Computed values

[r2SCAN+rVV10] B₂CoFe₂Ni [Pma2] (remark: doubtful: it includes the strain energy of another functional's geometry): formation enthalpy = -0.20 eV per atom
[SevenNet-0 (machine-learned potential)] Ga2GeSiO7 [Cm]: formation enthalpy = -2.04 eV per atom
[DFT (PBEsol)] MoReSe₄ [P6̄m2] (remark: doubtful: it includes the strain energy of another functional's geometry): formation enthalpy = -0.36 eV per atom
[DFT (PBE)] FeH₆K₂Li [P4/mmm]: formation enthalpy = 0.00 eV per atom
[RPBE] Ge₂Sb₂Te₅ [Cm] (remark: doubtful: it includes the strain energy of another functional's geometry): formation enthalpy = -0.06 eV per atom [experimental value: Ge2Sb2Te5 (layered tetradymite-like, P-3m1): formation enthalpy = -96.16 kJ/mol (298 K, silver-saturated, extrapolated from 455-505 K, EMF of galvanic cells)]
[PET-MAD-S 1.6 (machine-learned potential)] GeSc₂Te₄ [R3̄m]: formation enthalpy = -0.36 eV per atom
[rev-vdW-DF2] Ag₂Au₉CuIn₃ [P3m1]: formation enthalpy = 0.00 eV per atom
[RPBE] AlGa₂InSe₆ [R3] (remark: doubtful: it includes the strain energy of another functional's geometry): formation enthalpy = -0.44 eV per atom